DFT-r2SCAN gives Cl substituting for Se (next to 3 Ba and 3 La) in BaLa2Se3 [P-3m1] (1 in 12) a substitution energy of 0.62 eV.